Computed values

## rhombohedral GaAlO3 in R3c, rhombohedral, temperature: 300, grain: 20
HSE06 hybrid DFT results
κ_L along the highest-κ_L direction (BTE, HSE06, 300 K): 18.72 W/m-K
average isotopically pure lattice thermal conductivity at room temperature (BTE, HSE06): 16.87 W/m-K
four-phonon scattering fraction for heat-carrying phonons at room temperature (BTE, HSE06): 3.6 %
phonon mean-free-path at a normalised accumulated thermal conductivity of 0.5 at room temperature (Peierls–Boltzmann equation, HSE06): 80.9 nm
aa component of the lattice thermal conductivity tensor at room temperature (phonon Boltzmann equation, DFT-HSE06): 15.76 W/m-K
HSE06 phonon thermal conductivity in the b direction at room temperature from Boltzmann transport theory: 15.76 W/m-K

## monoclinic CuB3SeS3 in C2/m, monoclinic, temperature: 300
HSE06 hybrid DFT results
κ_L along the highest-κ_L direction (BTE, HSE06, 300 K): 8.16 W/m-K
average isotopically pure lattice thermal conductivity at room temperature (BTE, HSE06): 5.06 W/m-K
four-phonon scattering fraction for heat-carrying phonons at room temperature (BTE, HSE06): 12.7 %
phonon mean-free-path at a normalised accumulated thermal conductivity of 0.5 at room temperature (Peierls–Boltzmann equation, HSE06): 22.7 nm
aa component of the lattice thermal conductivity tensor at room temperature (phonon Boltzmann equation, DFT-HSE06): 2.79 W/m-K
HSE06 phonon thermal conductivity in the b direction at room temperature from Boltzmann transport theory: 8.16 W/m-K

## tetragonal ZnGa2GeP4 in I-42m, tetragonal, temperature: 300
HSE06 hybrid DFT results
κ_L along the highest-κ_L direction (BTE, HSE06, 300 K): 56.52 W/m-K
average isotopically pure lattice thermal conductivity at room temperature (BTE, HSE06): 61.19 W/m-K
four-phonon scattering fraction for heat-carrying phonons at room temperature (BTE, HSE06): 10.0 %
phonon mean-free-path at a normalised accumulated thermal conductivity of 0.5 at room temperature (Peierls–Boltzmann equation, HSE06): 612.8 nm
aa component of the lattice thermal conductivity tensor at room temperature (phonon Boltzmann equation, DFT-HSE06): 56.47 W/m-K
HSE06 phonon thermal conductivity in the b direction at room temperature from Boltzmann transport theory: 56.47 W/m-K

## SnGeSi4 in P2/m
HSE06 hybrid DFT results
κ_L along the highest-κ_L direction (BTE, HSE06, 300 K): 28.60 W/m-K

## cubic LiVRuGe in F-43m, cubic, temperature: 300
HSE06 hybrid DFT results
κ_L along the highest-κ_L direction (BTE, HSE06, 300 K): 27.10 W/m-K
average isotopically pure lattice thermal conductivity at room temperature (BTE, HSE06): 30.37 W/m-K
four-phonon scattering fraction for heat-carrying phonons at room temperature (BTE, HSE06): 4.9 %
phonon mean-free-path at a normalised accumulated thermal conductivity of 0.5 at room temperature (Peierls–Boltzmann equation, HSE06): 55.9 nm
aa component of the lattice thermal conductivity tensor at room temperature (phonon Boltzmann equation, DFT-HSE06): 27.10 W/m-K
HSE06 phonon thermal conductivity in the b direction at room temperature from Boltzmann transport theory: 27.10 W/m-K

## tetragonal Ga2Te5 in I4/m, tetragonal, temperature: 300
HSE06+D3 results
κ_L along the highest-κ_L direction (BTE, HSE06, 300 K): 3.80 W/m-K
average isotopically pure lattice thermal conductivity at room temperature (BTE, HSE06): 3.24 W/m-K
four-phonon scattering fraction for heat-carrying phonons at room temperature (BTE, HSE06): 7.6 %
phonon mean-free-path at a normalised accumulated thermal conductivity of 0.5 at room temperature (Peierls–Boltzmann equation, HSE06): 50.8 nm
aa component of the lattice thermal conductivity tensor at room temperature (phonon Boltzmann equation, DFT-HSE06): 2.88 W/m-K
HSE06 phonon thermal conductivity in the b direction at room temperature from Boltzmann transport theory: 2.88 W/m-K

## hexagonal ZnO in P6_3mc, hexagonal
HSE06 hybrid DFT results
κ_L along the highest-κ_L direction (BTE, HSE06, 300 K): 42.86 W/m-K

## orthorhombic AlGe2P in Pmm2, orthorhombic, temperature: 300
HSE06 hybrid DFT results
κ_L along the highest-κ_L direction (BTE, HSE06, 300 K): 37.06 W/m-K
average isotopically pure lattice thermal conductivity at room temperature (BTE, HSE06): 28.33 W/m-K
four-phonon scattering fraction for heat-carrying phonons at room temperature (BTE, HSE06): 6.4 %
phonon mean-free-path at a normalised accumulated thermal conductivity of 0.5 at room temperature (Peierls–Boltzmann equation, HSE06): 221.6 nm
aa component of the lattice thermal conductivity tensor at room temperature (phonon Boltzmann equation, DFT-HSE06): 37.06 W/m-K
HSE06 phonon thermal conductivity in the b direction at room temperature from Boltzmann transport theory: 15.55 W/m-K

## trigonal KAgV2Te2O12 in P-3, trigonal
HSE06 hybrid DFT results
κ_L along the highest-κ_L direction (BTE, HSE06, 300 K): 1.87 W/m-K

## trigonal ZnGa2ZrN4 in P3m1, trigonal, temperature: 300
HSE06 hybrid DFT results
κ_L along the highest-κ_L direction (BTE, HSE06, 300 K): 24.70 W/m-K
average isotopically pure lattice thermal conductivity at room temperature (BTE, HSE06): 22.73 W/m-K
four-phonon scattering fraction for heat-carrying phonons at room temperature (BTE, HSE06): 7.5 %
phonon mean-free-path at a normalised accumulated thermal conductivity of 0.5 at room temperature (Peierls–Boltzmann equation, HSE06): 42.9 nm
aa component of the lattice thermal conductivity tensor at room temperature (phonon Boltzmann equation, DFT-HSE06): 24.70 W/m-K
HSE06 phonon thermal conductivity in the b direction at room temperature from Boltzmann transport theory: 24.70 W/m-K

## Al2TiO5 in Pnma, temperature: 300
HSE06 hybrid DFT results
κ_L along the highest-κ_L direction (BTE, HSE06, 300 K): 19.26 W/m-K
average isotopically pure lattice thermal conductivity at room temperature (BTE, HSE06): 12.18 W/m-K
four-phonon scattering fraction for heat-carrying phonons at room temperature (BTE, HSE06): 5.0 %
phonon mean-free-path at a normalised accumulated thermal conductivity of 0.5 at room temperature (Peierls–Boltzmann equation, HSE06): 37.6 nm
aa component of the lattice thermal conductivity tensor at room temperature (phonon Boltzmann equation, DFT-HSE06): 9.54 W/m-K
HSE06 phonon thermal conductivity in the b direction at room temperature from Boltzmann transport theory: 19.26 W/m-K
expt.: Al2TiO5 (tialite, Cmcm): thermal conductivity = 2 W/(m K) (ceramic, sintered at 1500 C, density only 2.9-3.0 g/cm3)

## monoclinic ordered W0.5Mo0.5GeAs in Cm, monoclinic, temperature: 300
HSE06 hybrid DFT results
κ_L along the highest-κ_L direction (BTE, HSE06, 300 K): 21.78 W/m-K
average isotopically pure lattice thermal conductivity at room temperature (BTE, HSE06): 21.99 W/m-K
four-phonon scattering fraction for heat-carrying phonons at room temperature (BTE, HSE06): 2.4 %
phonon mean-free-path at a normalised accumulated thermal conductivity of 0.5 at room temperature (Peierls–Boltzmann equation, HSE06): 83.2 nm
aa component of the lattice thermal conductivity tensor at room temperature (phonon Boltzmann equation, DFT-HSE06): 21.20 W/m-K
HSE06 phonon thermal conductivity in the b direction at room temperature from Boltzmann transport theory: 21.78 W/m-K

## trigonal AlSiAs in P3m1, trigonal, temperature: 300
HSE06 hybrid DFT results
κ_L along the highest-κ_L direction (BTE, HSE06, 300 K): 69.71 W/m-K
average isotopically pure lattice thermal conductivity at room temperature (BTE, HSE06): 63.67 W/m-K
four-phonon scattering fraction for heat-carrying phonons at room temperature (BTE, HSE06): 8.6 %
phonon mean-free-path at a normalised accumulated thermal conductivity of 0.5 at room temperature (Peierls–Boltzmann equation, HSE06): 402.7 nm
aa component of the lattice thermal conductivity tensor at room temperature (phonon Boltzmann equation, DFT-HSE06): 69.71 W/m-K
HSE06 phonon thermal conductivity in the b direction at room temperature from Boltzmann transport theory: 69.71 W/m-K

## Ni10Ge3O16 in R-3m, temperature: 300
HSE06 hybrid DFT results
remark: without scattering by spins
κ_L along the highest-κ_L direction (BTE, HSE06, 300 K): 17.13 W/m-K
average isotopically pure lattice thermal conductivity at room temperature (BTE, HSE06): 16.99 W/m-K
aa component of the lattice thermal conductivity tensor at room temperature (phonon Boltzmann equation, DFT-HSE06): 16.44 W/m-K
HSE06 phonon thermal conductivity in the b direction at room temperature from Boltzmann transport theory: 16.44 W/m-K
lattice part of the thermal conductivity parallel to c at room temperature (Boltzmann transport theory, HSE06 hybrid DFT): 17.13 W/m-K

## Al2SiO5 in Imm2, temperature: 300
HSE06 hybrid DFT results
κ_L along the highest-κ_L direction (BTE, HSE06, 300 K): 80.33 W/m-K
average isotopically pure lattice thermal conductivity at room temperature (BTE, HSE06): 46.27 W/m-K
four-phonon scattering fraction for heat-carrying phonons at room temperature (BTE, HSE06): 2.6 %
phonon mean-free-path at a normalised accumulated thermal conductivity of 0.5 at room temperature (Peierls–Boltzmann equation, HSE06): 69.8 nm
aa component of the lattice thermal conductivity tensor at room temperature (phonon Boltzmann equation, DFT-HSE06): 80.33 W/m-K
HSE06 phonon thermal conductivity in the b direction at room temperature from Boltzmann transport theory: 31.09 W/m-K
expt.: Al2SiO5 (sillimanite, Pnma): thermal conductivity = 9.09 W/(m K) (polycrystal, 298 K)

## G-La2Si2O7 in P2_1/c, monoclinic, temperature: 300
HSE06 hybrid DFT results
κ_L along the highest-κ_L direction (BTE, HSE06, 300 K): 1.50 W/m-K
average isotopically pure lattice thermal conductivity at room temperature (BTE, HSE06): 1.44 W/m-K
four-phonon scattering fraction for heat-carrying phonons at room temperature (BTE, HSE06): 13.1 %
phonon mean-free-path at a normalised accumulated thermal conductivity of 0.5 at room temperature (Peierls–Boltzmann equation, HSE06): 8.1 nm
aa component of the lattice thermal conductivity tensor at room temperature (phonon Boltzmann equation, DFT-HSE06): 1.38 W/m-K
HSE06 phonon thermal conductivity in the b direction at room temperature from Boltzmann transport theory: 1.43 W/m-K

## tetragonal CuBS2 in I-42d, tetragonal, temperature: 300
HSE06 hybrid DFT results
κ_L along the highest-κ_L direction (BTE, HSE06, 300 K): 11.96 W/m-K
average isotopically pure lattice thermal conductivity at room temperature (BTE, HSE06): 10.94 W/m-K
four-phonon scattering fraction for heat-carrying phonons at room temperature (BTE, HSE06): 9.3 %
phonon mean-free-path at a normalised accumulated thermal conductivity of 0.5 at room temperature (Peierls–Boltzmann equation, HSE06): 217.2 nm
aa component of the lattice thermal conductivity tensor at room temperature (phonon Boltzmann equation, DFT-HSE06): 10.19 W/m-K
HSE06 phonon thermal conductivity in the b direction at room temperature from Boltzmann transport theory: 10.19 W/m-K

## orthorhombic Cu5ZnPt2O8 in Immm, orthorhombic, temperature: 300
HSE06 hybrid DFT results
remark: without scattering by spins
κ_L along the highest-κ_L direction (BTE, HSE06, 300 K): 27.59 W/m-K
average isotopically pure lattice thermal conductivity at room temperature (BTE, HSE06): 23.64 W/m-K
aa component of the lattice thermal conductivity tensor at room temperature (phonon Boltzmann equation, DFT-HSE06): 27.59 W/m-K
HSE06 phonon thermal conductivity in the b direction at room temperature from Boltzmann transport theory: 25.41 W/m-K
lattice part of the thermal conductivity parallel to c at room temperature (Boltzmann transport theory, HSE06 hybrid DFT): 16.29 W/m-K

## monoclinic LaAgRu4O12 in C2/m, monoclinic, temperature: 300
HSE06 hybrid DFT results
remark: without scattering by spins
κ_L along the highest-κ_L direction (BTE, HSE06, 300 K): 4.47 W/m-K
average isotopically pure lattice thermal conductivity at room temperature (BTE, HSE06): 3.44 W/m-K
aa component of the lattice thermal conductivity tensor at room temperature (phonon Boltzmann equation, DFT-HSE06): 4.47 W/m-K
HSE06 phonon thermal conductivity in the b direction at room temperature from Boltzmann transport theory: 4.11 W/m-K
lattice part of the thermal conductivity parallel to c at room temperature (Boltzmann transport theory, HSE06 hybrid DFT): 1.65 W/m-K

## CuBe2AlSe4 in I-4, temperature: 300
HSE06 hybrid DFT results
κ_L along the highest-κ_L direction (BTE, HSE06, 300 K): 15.02 W/m-K
average isotopically pure lattice thermal conductivity at room temperature (BTE, HSE06): 15.33 W/m-K
four-phonon scattering fraction for heat-carrying phonons at room temperature (BTE, HSE06): 9.2 %
phonon mean-free-path at a normalised accumulated thermal conductivity of 0.5 at room temperature (Peierls–Boltzmann equation, HSE06): 260.1 nm
aa component of the lattice thermal conductivity tensor at room temperature (phonon Boltzmann equation, DFT-HSE06): 15.02 W/m-K
HSE06 phonon thermal conductivity in the b direction at room temperature from Boltzmann transport theory: 15.02 W/m-K

## monoclinic BaIn4Se7 in Pc, monoclinic, temperature: 300
HSE06 hybrid DFT results
κ_L along the highest-κ_L direction (BTE, HSE06, 300 K): 0.42 W/m-K
average isotopically pure lattice thermal conductivity at room temperature (BTE, HSE06): 0.37 W/m-K
four-phonon scattering fraction for heat-carrying phonons at room temperature (BTE, HSE06): 18.0 %
phonon mean-free-path at a normalised accumulated thermal conductivity of 0.5 at room temperature (Peierls–Boltzmann equation, HSE06): 12.6 nm
aa component of the lattice thermal conductivity tensor at room temperature (phonon Boltzmann equation, DFT-HSE06): 0.41 W/m-K
HSE06 phonon thermal conductivity in the b direction at room temperature from Boltzmann transport theory: 0.35 W/m-K

## AcCdPO in P4/nmm, temperature: 300
HSE06 hybrid DFT results
κ_L along the highest-κ_L direction (BTE, HSE06, 300 K): 8.74 W/m-K
average isotopically pure lattice thermal conductivity at room temperature (BTE, HSE06): 6.73 W/m-K
four-phonon scattering fraction for heat-carrying phonons at room temperature (BTE, HSE06): 9.2 %
phonon mean-free-path at a normalised accumulated thermal conductivity of 0.5 at room temperature (Peierls–Boltzmann equation, HSE06): 27.8 nm
aa component of the lattice thermal conductivity tensor at room temperature (phonon Boltzmann equation, DFT-HSE06): 8.74 W/m-K
HSE06 phonon thermal conductivity in the b direction at room temperature from Boltzmann transport theory: 8.74 W/m-K

## hexagonal NaTaO2 in P6_3/mmc, hexagonal, temperature: 300
HSE06 hybrid DFT results
κ_L along the highest-κ_L direction (BTE, HSE06, 300 K): 68.32 W/m-K
average isotopically pure lattice thermal conductivity at room temperature (BTE, HSE06): 47.81 W/m-K
four-phonon scattering fraction for heat-carrying phonons at room temperature (BTE, HSE06): 6.9 %
phonon mean-free-path at a normalised accumulated thermal conductivity of 0.5 at room temperature (Peierls–Boltzmann equation, HSE06): 74.1 nm
aa component of the lattice thermal conductivity tensor at room temperature (phonon Boltzmann equation, DFT-HSE06): 68.32 W/m-K
HSE06 phonon thermal conductivity in the b direction at room temperature from Boltzmann transport theory: 68.32 W/m-K